DFT results

crystal & symmetry & case & method & remark & result \\
\hline
CaPbTi$_2$O$_6$ & P4mm & - & r2SCAN+rVV10 & - & volume 12.0 Å³ per atom \\
Ni$_3$PtSi$_8$ & Pm$\bar{3}$m & - & PBEsol & - & volume 13.8 Å³ per atom \\
B$_2$NP & P$\bar{4}$m2 & pressure: 4 GPa & HSE06 & - & computed band gap E$_g$ 1.27 eV \\
Al$_2$BiSbO$_8$ & Cmmm & - & r²SCAN & without LO-TO splitting & top zone-centre optical mode 784 cm-1 \\
Sc$_2$RhPd & Fm$\bar{3}$m & - & PBEsol & without LO-TO splitting & top zone-centre optical mode 259 cm-1 \\
KCaBiI$_6$ & P312 & - & r²SCAN & - & lattice parameter along the a axis 7.982 Å; c 7.646 Å; volumetric mass density 4.132 g/cm3; average nearest-neighbor distance ⟨d$_{NN}$⟩ 3.153 Å; d$_{min}$(Bi–first shell) 3.100 Å; longest Bi bond length in the first coordination shell 3.100 Å \\
Mg$_2$Ni$_3$Si & R$\bar{3}$m & - & PBEsol & - & DOS near E$_F$ (about ±0.2 eV) 0.383 states/eV per atom; G$_{VRH}$ 80.76 GPa; modulus of elasticity (Hill average) 202.9 GPa; C$_{11}$ 248.8 GPa; C$_{12}$ 72.32 GPa; C$_{13}$ 81.05 GPa \\
TaNbRu$_4$Cu$_2$ & I4/mmm & - & PBEsol & - & formation energy from the elements -0.10 eV atom⁻¹ \\
TiAgZnIn & Cmm2 & - & r²SCAN & - & volume 17.3 Å³ per atom \\
W2Nb & Cmcm & +1.2% biaxial strain in the (100) plane & HISS+SOC & - & computed band gap E$_g$ 0.00 eV \\
LiO & P-62m & at 9 GPa & PBEsol & - & lowest q = 0 optical phonon frequency ν$_{opt}$ (minus sign if imaginary) 150.7 cm-1; orientation-averaged phonon thermal conductivity at 300 K 13.47 W/(m·K); in-plane (⊥ c) lattice thermal conductivity at 300 K 13.00 W/(m·K); c-axis lattice thermal conductivity at 300 K 14.43 W/(m·K); isotopically pure lattice thermal conductivity κ$_{pure}$ at 300 K, averaged over x, y and z 13.56 W/(m·K) \\
MgCd4Se5 & I-4m2 & - & PET-OMAD-S (machine-learned potential) & - & volume 27.7 Å³ per atom \\
Mg$_2$CdTeSe$_2$ & Cc & - & LDA & - & energy relative to the composition-weighted average of Mg$_2$CdTe$_3$ and Mg$_2$CdSe$_3$ in their Cc forms 11.91 meV/atom \\
Ti$_2$WSi$_6$ & C222 & - & PBEsol+DMFT & - & computed band gap E$_g$ 0.00 eV \\
In$_2$PbI$_6$ & R3 & - & PET-MAD-S 1.6 (machine-learned potential) & - & formation energy from the elements -0.78 eV atom⁻¹ \\
In$_3$Al$_3$Sb$_5$As & P3m1 & - & PET-OMAD-S (machine-learned potential) & - & C$_{44}$ 19.66 GPa; Poisson's ratio from the Hill-averaged bulk and shear moduli 0.291; Vickers hardness (empirical model) 3.443 GPa; polycrystalline longitudinal elastic wave velocity v$_l$ 3.930 km s⁻¹; polycrystalline shear wave velocity 2.135 km s⁻¹; θ$_D$ from the mean sound velocity 226.5 K \\
L12 ZrRh$_3$ & Pm$\bar{3}$m & (111) biaxial strain, ε = +2.4% & LDA (VWN) & - & DOS near E$_F$ (about ±0.2 eV) 0.970 states/eV per atom; mean magnitude of the group velocity on the Fermi surface 4.053 10⁵ m/s \\
Al$_3$BSb$_2$As$_2$ & Amm2 & - & SevenNet-0 (machine-learned potential) & - & volume 23.5 Å³ per atom \\
HfO (hafnium monoxide) & P$\bar{6}$2m & - & LAK & - & volume 12.7 Å³ per atom \\
HfZrSe3Te & P3m1 & - & rev-vdW-DF2 & - & lowest q = 0 optical phonon frequency ν$_{opt}$ (minus sign if imaginary) 27.98 cm-1 \\
ScIrCoGa & F$\bar{4}$3m & - & HSE06 & without LO-TO splitting & top zone-centre optical mode 302 cm-1 \\
Ruddlesden-Popper Ba$_2$ZrO$_4$ & - & ε_[100] = -1%, uniaxial & r²SCAN & - & strain energy 1.208 meV/atom; uniaxial tensile stress (negative in compression) -2.095 GPa \\
LuS$_2$ & C2/m & - & HSE06 & - & computed lowest direct bandgap 3.138 eV \\
ZrZn2Ge & P4/mmm & - & HSE06 & - & formation energy from the elements -0.43 eV atom⁻¹ \\